SnGeSi2O8 (space group Cmmm), at 5 GPa; PBEsol; effective mass of electrons 0.31 m₀
Sr2HfTiO6 (space group No. 38), +0.75% biaxial strain in the (001) plane; r2SCAN; effective mass of electrons 1.97 m₀
Mo4S3Se2Te3 (space group Pm), +2% biaxial strain in the (001) plane; LDA (remark: doubtful); effective mass of electrons 0.61 m₀
ScYAl2O6 (space group No. 123); PBEsol; effective mass of electrons 0.66 m₀
PbMg2I6 (space group No. 160), -1.6% uniaxial strain along [0001]; LDA; effective mass of electrons 0.47 m₀
PbF2 (space group No. 92); PBEsol; effective mass of electrons 0.74 m₀
InGa2AlO6 (space group No. 146); PBEsol; effective mass of electrons 0.25 m₀
Ba2SrTi3O9 (space group No. 164), -3% uniaxial strain along [11-20], other dimensions held; PBE; effective mass of electrons 0.57 m₀
Te2V2O9 (space group No. 43); PBEsol; effective mass of electrons 8.60 m₀
BeSiCO (space group Amm2); PBEsol; effective mass of electrons 0.29 m₀
ordered Sn0.25Si0.75O2 (space group No. 42), at 4 GPa; PBE; effective mass of electrons 0.94 m₀
21R-SiC; LDA; effective mass of electrons 0.51 m₀ [experimental value: SiC (α, wurtzite, P63mc): electron mass 0.6 m_e]
chalcopyrite LiInSe2 (space group I-42d); PBE+D3(BJ); effective mass of electrons 0.21 m₀
ordered AlSe0.5S0.5 (space group No. 160), +2.4% biaxial strain in the (0001) plane; PBE+D3(BJ); effective mass of electrons 0.47 m₀
Al3P2As (space group P3m1), +0.8% biaxial strain in the (0001) plane; PBE; effective mass of electrons 0.34 m₀
TiSiO4 (space group No. 216); LDA; effective mass of electrons 3.30 m₀
Ge5Si9 (space group No. 8); PW91; effective mass of electrons 0.25 m₀
Mg3CdZn2O6 (space group No. 8); PBEsol; effective mass of electrons 0.24 m₀
Ga4TeSeS2 (space group P3m1); PBE+D3(BJ); effective mass of electrons 0.13 m₀
Mg4ZrN4 (space group No. 215); PBEsol; effective mass of electrons 0.39 m₀
YLuScAlO6 (space group No. 146), on the lattice of LuInScAlO6; mBJ; effective mass of electrons 2.61 m₀
TlGeI3 (space group No. 160), +1.6% uniaxial strain along [0001]; PBEsol; effective mass of electrons 0.17 m₀
ordered Ge1.5Si1.5N4 (space group No. 5); PBE; effective mass of electrons 0.34 m₀
InGa3N4 (space group Pm); PBE; effective mass of electrons 0.10 m₀
Sc2YAlN4 (space group C2/m); PBE; effective mass of electrons 0.29 m₀
ordered MoS0.25Se1.75 (space group No. 156), +0.8% biaxial strain in the (0001) plane; PBE+D3(BJ) (remark: doubtful); effective mass of electrons 0.71 m₀
In2AlN3 (space group No. 36), -2.4% biaxial strain in the (100) plane, other dimensions held; PBE; effective mass of electrons 0.14 m₀
PbHfO2S (space group No. 123), at 6 GPa; PBE; effective mass of electrons 0.17 m₀
TaVO5 (space group No. 62), -3.6% biaxial strain in the (001) plane; r2SCAN; effective mass of electrons 0.75 m₀
ordered Na0.5Li0.5Se (space group No. 156); PBE+D3(BJ)-ATM; effective mass of electrons 0.21 m₀
Ti2Ni2AlSb (space group No. 160), +1.6% biaxial strain in the (0001) plane; LDA; effective mass of electrons 0.89 m₀
Mg2HfGeO6 (space group No. 146), +0.75% biaxial strain in the (0001) plane; PBE; effective mass of electrons 0.44 m₀